DFT results

CsSbF<sub>4</sub> (No. 5), (100)-oriented surface, 11.3 Å slab | PBEsol | surface energy: 0.10 J/m²
Au<sub>7</sub>AgIn<sub>2</sub>Sn<sub>2</sub> (No. 12) | HSE06 | density of states within about 0.4 eV of the Fermi level: 0.312 states/eV per atom
TaMo<sub>2</sub>Si<sub>2</sub>C<sub>5</sub> (No. 156), neutral V<sub>C</sub> (site 4 of 5), calculated in a cell of 40 atoms | r2SCAN | mean outward shift of the defect site's first shell of neighbours: -0.182 Å | largest shift of a host atom: 0.440 Å
SnPt<sub>3</sub>S<sub>8</sub>, neutral V<sub>S</sub> (site 2 of 4) in a sheet, relative to the pure elements, supercell of 36 atoms | r2SCAN+SOC (remark: doubtful: it includes the strain energy of another functional's geometry) | formation energy: 2.15 eV
InAl<sub>4</sub>P<sub>3</sub>Sb<sub>2</sub> (No. 160), Ga<sub>In</sub>, substitution level 1/4 | PBE0 | theoretical widest gap near the Fermi level: 1.818 eV | theoretical gap between filled and empty levels: 1.818 eV
α-Ga2O3 (R-3c), W substituting for Ga, 1 in 16 | rev-vdW-DF2 | theoretical widest gap near the Fermi level: 2.849 eV | theoretical gap between filled and empty levels: 0.000 eV; vs measured: undoped Ga2O3 (α, corundum, R-3c): band gap 5.1 eV
Ca4Ga2N (I41/amd), (101) surface, 9.3 Å film | r2SCAN | surface energy: 0.76 J/m²
MgMnAu2, (110) film, about 9 Å thick, with Cd for the outermost Mg | HSE03 | magnetic moment: 1.18 μB per atom
Hf<sub>4</sub>ZnN<sub>2</sub> (No. 11), neutral Hf<sub>Zn</sub>, calculated in a cell of 28 atoms | r2SCAN | mean outward shift of the defect site's first shell of neighbours: 0.053 Å | largest shift of a host atom: 0.132 Å
Ag<sub>2</sub>PbBr<sub>4</sub> (No. 12), (110)-oriented surface, 8.5 Å slab | HSE06 (remark: doubtful: it includes the strain energy of another functional's geometry) | surface energy: 0.11 J/m²
Ca<sub>2</sub>NiTe<sub>4</sub>O<sub>10</sub>Cl<sub>2</sub> (No. 2), Bi<sub>Te</sub> (4-fold site), substitution level 1/8 | r2SCAN | net spin moment of the cell: 3 μB | largest spin moment on one atom: 1.625 μB
RuBiSb (No. 14), (100)-oriented surface, 11.4 Å slab | r2SCAN | theoretical band gap: 0.00 eV
Ga<sub>6</sub>Al<sub>2</sub>AsSb<sub>7</sub> (No. 156), neutral V<sub>Al</sub> (site 2 of 2), relative to the pure elements, supercell of 48 atoms | r2SCAN+D3(BJ)-ATM (remark: doubtful: it includes the strain energy of another functional's geometry) | formation energy: 2.63 eV
Ba<sub>2</sub>PtPd (No. 11), (010)-oriented surface, 9.2 Å slab | PET-OMat-S (machine-learned potential) | surface energy: 0.49 J/m²
SnGeSi<sub>3</sub> (No. 166), Mg<sub>Sn</sub>, substitution level 1/6 | r2SCAN | lattice constant a: 3.999 Å | lattice constant c: 50.37 Å | mean distance from the doped site to its 4 nearest neighbours: 2.549 Å | change in volume per atom: -0.592 %
W<sub>2</sub>Co<sub>3</sub>Pt<sub>4</sub> (No. 12) | HSE06 | magnetic moment: 0.50 μB per atom
PtPdAl (No. 62), Hg<sub>Al</sub>, substitution level 1/8 | r2SCAN (remark: doubtful) | substitution energy: 2.69 eV
hexagonal YGaO3 (P63cm) | SevenNet-l3i5 (machine-learned potential) | formation energy: -2.71 eV per atom
Mg4Ag3Sn (R-3m) | MACE-MPA-0 (machine-learned potential) | volume: 19.7 Å³ per atom
MgCu2SiSe4 (Pmn21), Fe substituting for Mg, 1 in 8 | AM05 | net spin moment of the cell: 4 μB | largest spin moment on one atom: 3.370 μB
MgPb<sub>3</sub>S<sub>3</sub>Se (No. 8), (010)-oriented surface, 8.2 Å slab | PBEsol | electron affinity: 3.43 eV
Li6CuB4O10 (P1), neutral Li vacancy (site 2 of 6), 42-atom cell, from the pure elements | r2SCAN | formation energy: 3.08 eV
TeSe<sub>2</sub> (No. 5), two-dimensional crystal, 1-layer slab | LDA | ionization energy: 5.71 eV
Y<sub>4</sub>SiSe<sub>3</sub> (No. 139), neutral V<sub>Se</sub> (site 2 of 2), relative to the pure elements, supercell of 32 atoms | PET-OMat-S (machine-learned potential) | formation energy: 4.07 eV
GaAl<sub>2</sub>BAs<sub>4</sub> (No. 160), neutral Al<sub>As</sub> (next to 1 Al and 3 B), calculated in a cell of 32 atoms | r2SCAN (remark: doubtful: the moment doesn't fit the electron count, so bands are partly filled on this k-mesh) | net spin moment of the cell: 1.556 μB | largest spin moment on one atom: 0.149 μB
CdHgS<sub>2</sub> (No. 26), Sb<sub>S</sub> (site 2 of 2), substitution level 1/16 | HSE06 (remark: doubtful: it includes the strain energy of another functional's geometry) | substitution energy: 2.44 eV
Y4ScS4 (I4/m) | HSE06 | density of states within about 0.2 eV of the Fermi level: 0.523 states/eV per atom
AuCu<sub>2</sub>Zn (No. 25), (110)-oriented surface, 6.5 Å slab | HSE06 (remark: doubtful) | density of states within about 0.2 eV of the Fermi level: 0.296 states/eV per atom
Hf<sub>8</sub>Ru<sub>2</sub>CoRh (No. 139) | MACE-MPA-0 (machine-learned potential) | shear modulus (Hill average): 55.38 GPa | Young's modulus (Hill average): 148.1 GPa | highest zone-centre vibration of the computed cell: 170.3 cm⁻¹ | energy of mixing from Hf4RuRh and Hf4RuCo in the P4/mmm structure: 5.727 meV/atom | Poisson's ratio (Hill average): 0.337 | longitudinal speed of sound in a polycrystal: 4.102 km/s
Pb<sub>3</sub>SnS<sub>4</sub> (No. 38), As<sub>S</sub> (next to 3 Pb and 2 Sn), substitution level 1/12 | r2SCAN+rVV10 | lattice constant a: 8.590 Å | lattice constant b: 4.074 Å | lattice constant c: 11.72 Å | mean distance from the doped site to its 5 nearest neighbours: 2.951 Å | change in volume per atom: 1.066 %
Hf5S8Se2, neutral Se vacancy in a sheet, 30-atom cell | HSE06 (remark: doubtful) | work function: 4.75 eV
MgNb<sub>2</sub>Ir<sub>3</sub> (No. 123), (110)-oriented surface, 4.1 Å slab | r2SCAN+SOC (remark: doubtful: it includes the strain energy of another functional's geometry) | surface energy: 2.14 J/m²